{"compound": "Mg2Zn2Se3Te", "space_group": "Cm", "system": "v_Mg (q = 0) (site 1 of 2), 32-atom supercell, elemental reference states", "method": "DFT-PBEsol", "formation energy E_f [eV]": 4.3}
{"compound": "TaRu2RhAl2", "space_group": "P4mm", "system": "v_Ru (q = 0) (site 3 of 4), 48-atom supercell, elemental reference states", "method": "r²SCAN+SOC", "remark": "doubtful: it includes the strain energy of another functional's geometry", "formation energy E_f [eV]": 1.7}
{"compound": "Mn2Al", "space_group": "Fmmm", "method": "DFT-r2SCAN", "computed E_gap [eV]": 0.0}
{"compound": "Sc3HfC2Sb2", "space_group": "P3m1", "system": "Lu substituting for Sc (site 2 of 3), 1 in 12", "method": "N12-SX", "average DOS within approximately ±0.4 eV of the Fermi level [states/eV per atom]": 0.352}
{"compound": "Pb4CdS5", "space_group": "I4", "system": "(110) surface, 6.5 Å film", "method": "HISS", "computed lowest direct bandgap [eV]": 2.917}
{"compound": "GdZnAsO", "space_group": "P4/nmm", "system": "As_Gd (q = 0), 32-atom supercell, elemental reference states", "method": "BEEF-vdW", "remark": "doubtful: it includes the strain energy of another functional's geometry", "formation energy E_f [eV]": 5.9}
{"compound": "KAgF4", "space_group": "I4/mcm", "system": "Hg_Ag, 1/4 substitution", "method": "DD-RSH-CAM", "remark": "doubtful", "computed widest band gap in the vicinity of the Fermi level [eV]": 6.207}
{"compound": "Sn3CdTe4", "space_group": "Cmmm", "method": "DFT (LDA)", "average DOS within approximately ±0.4 eV of the Fermi level [states/eV per atom]": 0.239}